Calculated properties

Within r2SCAN meta-GGA, InGa2Al3As6 [P3m1] (+3% biaxial strain in the (0001) plane) is found to have a lowest ω_opt(Γ) (< 0 if imaginary) of 36.53 cm⁻¹.